DFT results

Task: estimate the rev-vdW-DF2//r2SCAN+rVV10 result for the reaction Ru(C6H6)(chd) → Ru(C6H6)* + chd (Ru(C6H6)(chd) = (benzene)(1,3-cyclohexadiene)ruthenium) on amorphous WO₃ slab with a surface OH density of 4.1 per nm², modeling the native oxide on tungsten (surface cell area 1.46 nm²) (remark: r2SCAN+rVV10 missed its lab check on barriers; a lower path may exist; from a constrained structure, not a true saddle; its electronic state is in doubt; may be too low, as electrons probably enter the slab's coarsely sampled conduction band; one patch of a glass that a learned potential made).
Answer: surface reaction barrier starting from the adsorbed state 1.68 eV and TS energy relative to separated reactants 0.82 eV

Q: What does r2SCAN give for a substitutional fluorine impurity (F_O) in low-density (5.24 g cm⁻³) amorphous InGaZnO₄ (charge +1, as a fluoride ion, with F bonded to Ga at 1.90 Å, In at 2.30 Å, Zn at 2.35 Å) (remark: a learned potential made the glass)?
A: The highest harmonic LVM wavenumber of the defect in a rigid host is 419 cm-1 and the Bader effective charge of that F is -0.79 e.

Task: estimate the r2SCAN-D4//ωB97X-D3(BJ) result for the gas-phase abstraction B(CH3)3 + H → B(CH2)(CH3)2 + H2 (remark: the same calculation in ωB97M-V missed its lab check on activation energies).
Answer: enthalpy of the doublet transition state relative to the separated reactants at 298 K -4.3 kJ/mol

Task: estimate the r2SCAN+rVV10 result for an O atom (bonded to C, and to Rh of the surface) of intact adsorbed HCOOH on clean Rh(111) (coverage 1.01 × 10¹⁴ cm⁻²) (remark: at best metastable, as a reacted form is lower).
Answer: O–C bond length 1.23 angstrom, d(O–Rh_surf) 2.13 angstrom and Δz above the uppermost heavy atom of the adsorbate-free surface 2.2 angstrom

Task: estimate the ωB97M-V//ωB97X-D3(BJ) result for gaseous Mo(OMe)⁻ (quintet, anion of: methoxomolybdenum).
Answer: electronic energy of the S = 3 state relative to the S = 2 state 0.31 eV

Q: What does r2SCAN+rVV10 give for TiO₂ in the rutile structure with Y on 2 of the Ti sites and 1 O site left vacant in 24 formula units (lowest-energy configuration found, relaxed to zero stress, space group P1, parent rutile axes with a ≤ b) (remark: not checked against measurements; the rutile cell can't hold a distortion that may lower it; undoped rutile TiO2 comes out much too soft; includes local shifts around the defects)?
A: The avg. Ti polar shift ∥ a is 0.018 angstrom, the mean polar off-centring of titanium along the b axis is 0.029 angstrom and the c component of the average Ti polar displacement is 0.005 angstrom.

Task: estimate the LAK on r2SCAN geometries result for a Zn atom (bonded to 4 O; 2.42 Å from the defect) at interstitial H (charge -1; as H on metal; nearest metals Zn at 1.6 Å, In at 1.9 Å, Zn at 2.4 Å, Zn at 2.7 Å and In at 2.8 Å) in non-crystalline In-Zn oxide of metal composition In:Zn = 1:1 (remark: such values missed their lab check; a learned potential made the glass; usually not the lowest form at this charge).
Answer: ⁶⁷Zn quadrupolar coupling constant C_Q 27.1 MHz

Q: What does ωB97M-V/C-PCM//B3LYP-D4 give for HF + SiH(OH)₂(GeH₃) → SiF(OH)₂(GeH₃) + H₂ (in water) (purely implicit solvation in pure water, undissociated molecules at 1 M) (remark: checked against only a few measurements)?
A: The reaction Gibbs energy Δ_rG at 25 °C is -130.4 kJ/mol.

Task: estimate the r2SCAN+rVV10 result for a 3-atom copper cluster on the α-cristobalite SiO₂(101) surface functionalized with 4.9 NH₂ groups per nm² (unreacted with the surface) (remark: this method missed its lab check; may include a change of the surface itself; the surface is metastable, as it has a lower form; the flat form isn't level).
Answer: energy of the heaped or upright form less the flat-lying form -0.08 eV

Q: What does PBE0-D3(BJ) give for the gas-phase reaction InMe2Br → InMe2 + Br?
A: The initial-state In-Br bond length for the ligand that is lost is 2.512 angstrom, the total Wiberg-Mayer bond order to the leaving ligand is 0.91, the reciprocal of the compliance constant of the bond that breaks is 148 N/m, the Bader charge of the leaving ligand in the reactant is -0.61 e and the electronic dissociation energy to frozen fragments is 399 kJ/mol.

Q: What does r2SCAN+rVV10//rev-vdW-DF2 give for the reaction CH2CHCH* → CHCHCH* + H* on Al/Rh-terminated RhAl(110) (remark: the same calculation in rev-vdW-DF2 missed its lab check)?
A: The E_a from the adsorbed reactant is 0.57 eV.

Task: estimate the DD-PBE0 on r2SCAN geometries result for an added K atom in borophosphosilicate glass, 3 B + 2 P per 14 Si (total charge +1, sample mean over the set of cells) (remark: not checked against measurements; the glass is a bond-switching model).
Answer: activation barrier for moving 10 Å from the ground-state site 2.04 eV

Task: estimate the r2SCAN+rVV10 result for single-atom Sr on a free-standing graphene monolayer with a C divacancy (activated state for permeation through the membrane).
Answer: perpendicular distance from the mid-plane of the sheet 0.00 angstrom, Bader partial charge of strontium 1.41 e, Hirshfeld spin moment of Sr 0.18 Bohr magnetons, N↑ − N↓ 2 Bohr magnetons, distance of closest approach between Sr and C atoms 2.26 angstrom and energy cost of deforming the sheet 5.01 eV

Task: estimate the r2SCAN + transition-state theory with r2SCAN vibrations result for a Ni vacancy (V_Ni) in NiSi (Pnma) (remark: this method missed its lab check on diffusion in compounds; a lower path may exist).
Answer: log10(D_defect,c / cm² s⁻¹) at 300 °C -22.3

Task: estimate the scalar-relativistic r2SCAN result for an isolated pair of neutral Cd and Pt atoms (lowest electronic state found, spin-unrestricted).
Answer: excess of α over β electrons at an interatomic distance of 0.4 Å 2, excess of α over β electrons at an interatomic distance of 0.45 Å 2, excess of α over β electrons at an interatomic distance of 0.5 Å 2, excess of α over β electrons at an interatomic distance of 0.6 Å 0.00, excess of α over β electrons at an interatomic distance of 0.7 Å 0.00 and excess of α over β electrons at an interatomic distance of 0.8 Å 0.00

Task: estimate the r2SCAN+rVV10 result for Sr₃Ti₂O₇ (Ruddlesden-Popper) (strained (001) film, lattice-matched in plane to SrRuO₃, I4/mmm structure) (remark: not checked against measurements).
Answer: theoretical energy band gap 2.3 eV